DFT results

Crystal, Space group, Case, Method, Result
NbAgIn₂, P4/mmm, "substitutional lithium on the silver site (Li_{Ag}), 1 in 8", HISS, density of electronic states g(E) within roughly 0.4 eV on either side of the Fermi level 0.211 states/eV per atom
spinel Mg₂VO₄, -, "substitutional lithium on the vanadium site (Li_{V}), 25% Li", LAK, density of electronic states g(E) within roughly 0.4 eV on either side of the Fermi level 0.075 states/eV per atom; net spin magnetic moment per cell 0.000 μ_B; max. atomic spin moment m_s 0.000 μ_B
Nb₃B₂, P4/mbm, "substitutional selenium on the boron site (Se_{B}), 1 in 12", r2SCAN, density of electronic states g(E) within roughly 0.4 eV on either side of the Fermi level 0.292 states/eV per atom
lanthanum ferrite, Imma, "neutral iron-on-lanthanum antisite defect (Fe_{La}), 40-atom cell", PBEsol, density of electronic states g(E) within roughly 0.4 eV on either side of the Fermi level 0.588 states/eV per atom; spin polarisation near the Fermi level -62.25 %; net spin magnetic moment per cell 27.88 μ_B; max. atomic spin moment m_s 3.592 μ_B